First-principles data

At the r²SCAN level, Cs2NaIrF6 (Fm-3m, #225) shows a heat of formation of -2.5 eV atom⁻¹.
At the r²SCAN level, BaMg9Ag2 (I41/amd, #141) shows a heat of formation of -0.1 eV atom⁻¹.
At the r2SCAN+U+rVV10 level, NaCa2MnBr8 (P2/m) shows a theoretical band gap of 0.4 eV.
According to r²SCAN, NiIr4 (R-3m, #166) has an average Bader charge of Ni of 0.29 e and an average Bader charge of Ir of -0.07 e.
At the r2SCAN+rVV10 level, Cs3RbAu2As2 (Pm) shows a ΔE_hull of 3 meV/atom, an E_coh of 2.72 eV atom⁻¹, a theoretical density of 6.16 g cm⁻³ and a ΔEf with SOC of -0.605 eV atom⁻¹.
According to HSE, Sr2SbCl (I41/amd) has a theoretical band gap of 1.4 eV.
At the r²SCAN level, Hf2Ru5SiB2 (P4/mbm, #127) shows a Hf-5d N(EF) per eV per Hf atom of 0.28, a Ru-4d N(EF) per eV per Ru atom of 0.48, a Si-3p N(EF) per eV per Si atom of 0.11 and a B-2p N(EF) per eV per B atom of 0.071.
At the r2SCAN+rVV10 level, Cs3BaPb2Br9 (P-3m1, #164) shows a theoretical smallest direct gap including spin–orbit coupling (SOC) of 2.37 eV.
According to r2SCAN+rVV10, RbCdSbI6 (P312, #149) has a heat of formation of -0.7 eV atom⁻¹.
According to r2SCAN+rVV10, RbZnSbBr6 (P312, #149) has a Sb 5p orbital occupancy per atom of 2.1, a Br 4p orbital occupancy per atom of 5.5 and a mean energy of the filled bromine 4p states measured from the valence band edge of -1.90 eV.
According to r2SCAN+rVV10, C2H6O6Sr (P212121, #19) has an EFG Vzz (Sr) of 3.06 ×10²¹ V/m², a ηQ(Sr) of 0.98, a magnitude of the Sr quadrupole coupling constant of 22.5 MHz and a frequency of the uppermost Sr NQR line of 3.44 MHz.
At the r2SCAN+U level, KMnAs2O7 (P-1, #2) shows an effective electron mass at 17° to the [1−10] direction of 0.79 m₀ and an effective electron mass at 18° to the [110] direction of 1.7 m₀.
According to r2SCAN+rVV10, BaAgAsSe3 (C2/m, #12) has an average Bader volume of Ag of 22.2 Å3, an average Bader volume of Ba of 28.1 Å3, an average Bader volume of As of 22.3 Å3 and an average Bader volume of Se of 31.6 Å3.
According to r2SCAN with spin–orbit coupling, C11H9F2NO3 (P21) has a r²SCAN energy gap with spin-orbit interaction of 4.75 eV.
According to r²SCAN, Cr2Ni9Al (P4/mmm, #123) has an average Bader volume of Cr of 9.7 Å3, an average Bader volume of Ni of 11.9 Å3 and an average Bader volume of Al of 5.0 Å3.
According to r2SCAN+rVV10, Ba2CuAuP2 (P-6m2, #187) has a Ba 5p orbital occupancy per atom of 6.0, a mean energy of the filled barium 5p states measured from the Fermi level of -13.85 eV, a Cu 3d orbital occupancy per atom of 9.8, a mean energy of the filled copper 3d states measured from the Fermi level of -3.18 eV, an Au 5d orbital occupancy per atom of 9.7 and a mean energy of the filled gold 5d states measured from the Fermi level of -5.37 eV.
According to r²SCAN, Ni9Al2Te (P4/mmm, #123) has a total spin mag. moment incl. SO coupling of 1.95 μB per formula unit.
At the r2SCAN+rVV10 level, C34H30N2NiO12 (P-1, #2) shows an elastic constant C45 of -6.9 GPa, an elastic constant C46 of 1.6 GPa and an elastic constant C56 of -2.8 GPa.
At the r2SCAN+U shifted to the HSE06 gap level, MgNi4CoO8 (P-1, #2) shows a principal index of refraction at λ = 589 nm with vibration direction 56° from c of 2.45, a RI at 589 nm (vibration direction 44° from b) of 2.65 and a RI at 589 nm (vibration direction 9° from a) of 2.83.
At the r²SCAN level, LaEuPt2Ge4 (Amm2, #38) shows a heat of formation of -0.9 eV atom⁻¹.
At the r²SCAN level, LaCoN3 (Cmmm, #65) shows a g(EF) of 0.19 per eV per atom.
At the r²SCAN level, Ca5Pu3N8 (R-3m) shows an average Bader charge of Ca of 1.45 e, an average Bader charge of Pu of 2.04 e and an average Bader charge of N of -1.68 e.
According to r²SCAN, YAgGa (P-62m, #189) has a Ga 4p orbital occupancy per atom of 2.6 and a mean energy of the filled gallium 4p states measured from the Fermi level of -1.92 eV.
At the r2SCAN+rVV10 level, ordered BaTe0.5S0.5 (R3m, #160) shows a S 3p orbital occupancy per atom of 5.5 and a mean energy of the filled sulfur 3p states measured from the valence band edge of -1.70 eV.